{"formula": "ordered AlP0.125As0.375Sb0.5", "sg": "C2", "case": "neutral interstitial fluorine, 32-atom cell, chemical potentials of the pure elements", "xc": "LAK", "remark": "doubtful: it includes the strain energy of another functional's geometry", "formation energy [eV]": -2.82}
{"formula": "CsLaTe2", "sg": "R3m", "case": "(11-20) surface, 9.3 Å film", "xc": "SevenNet-0 (machine-learned potential)", "γ_surf [J/m^2]": 0.34}